DFT results

## WTiN(110) surface [#109], t_film = 7.4 Å
DFT (r2SCAN) results
mean distance to the closest neighbouring atom: 1.991 Å
slab thickness between the outermost nuclei: 6.090 Å
smallest interatomic separation: 1.858 Å

## CoMo5Ta6(001) surface [#71], t_film = 20.2 Å
DFT (r2SCAN) results
mean distance to the closest neighbouring atom: 2.716 Å
slab thickness between the outermost nuclei: 18.06 Å
smallest interatomic separation: 2.632 Å